DFT results

compound; system; theory; remark; result
a-InGaZnO (In:Ga:Zn = 2:1:3); "Zn atom (neighbours O at 1.99, 2.01 and 2.06 Å; H at 1.56 Å; nearest metal Zn at 3.03 Å; 1.56 Å from the defect) at an O vacancy holding two H (charge 0; as two H on metals; the missing O was bonded to 3 In and 1 Zn; nearest metals In at 2.0 Å, In at 2.1 Å, Zn at 2.5 Å, In at 2.6 Å and Zn at 3.2 Å)"; r²SCAN; "such values missed their lab check; a learned potential made the glass"; "⁶⁷Zn quadrupole coupling C_Q (eQV_zz/h) -23.6 MHz; quadrupolar asymmetry 0.85"
added Nb atom in a-Ta₃₉Al₁₄N₄₇; relaxation started from the biggest holes in the network, averaged over sites; PBEsol on r2SCAN geometries; "not checked against measurements; a learned potential made the glass"; solution energy with respect to elemental bulk Nb 0.63 eV